{"compound": "gaseous Zr(iBu)Cl3", "method": "PBE0-D3(BJ)", "Zr-C distance (centre to ligand) [Å]": 2.160, "shortest Zr-Cl distance (centre to ligand) [Å]": 2.333, "longest Zr-Cl distance (centre to ligand) [Å]": 2.346, "intrinsic atomic orbital charge on the central Zr [e]": 1.28, "Bader charge on the central Zr [e]": 2.29}